## RuPt (space group Pm-3m)
mBEEF results
computed electronic band gap: 0.0 eV